First-principles data

crystal	case	method	remark	fraction of the CBM probability density in layer 4 from the bottom [%]	fraction of the CBM probability density in layer 5 from the bottom [%]	fraction of the CBM probability density in layer 6 from the bottom [%]	fraction of the CBM probability density in layer 7 from the bottom [%]
van der Waals stack of 7 MoS2 sheets in the order AbA, BcB, CaC, AbA, BcB, CaC, AbA	sites lettered from the bottom, anions in capitals	HSE06 on r²SCAN+rVV10 geometries	not checked against measurements	0.00	0.00	0.00	0.00